According to PET-OMat-S (machine-learned potential), intermetallic Mn₂CoNi (P4/mmm, no. 123) has an energy of formation of -0.1 eV/atom.
According to PBE, the (11-20) surface of TaNbC (P3m1) (6.2 Å film) (remark: doubtful: it includes the strain energy of another functional's geometry) has a surface energy of 3.4 J/m2.
According to r2SCAN, the (0001) face of zirconium carbide Zr₃C₂ (R3̄c, no. 167) (t_film = 5.4 Å) has a density of states within about 0.4 eV of the Fermi level of 0.946 states/eV per atom.
At the PET-OMAD-S+D3(BJ) (machine-learned potential) level, the (112̄0) face of wurtzite ZnSe (t_film = 4.0 Å) shows a surface energy of 0.6 J/m2. Measurements on ZnSe (F-43m) find a surface energy of 0.6 J/m² ((110) face, fracture energy, fracture experiments).
According to HSE06@PBE, N substituting for O (site 2 of 3) in In2Si2O7 (C2/m) (7.14% N) (remark: doubtful) has a calculated widest gap near the Fermi level of 2.318 eV.
At the PBE level, the (112̄0) face of AlBN₂ (R3m, no. 160) (t_film = 5.7 Å) shows an ionization energy of 5.3 eV.
At the PBE level, Cu₃VSeS₃ (R3m, no. 160) shows a bulk modulus of 40 GPa.
At the PBEsol level, a substitutional Cu impurity at the Ni site in PdNiGeSi (Pmm2, no. 25) (x_Cu = 25%) (remark: doubtful) shows a lattice constant b of 3.296 Å.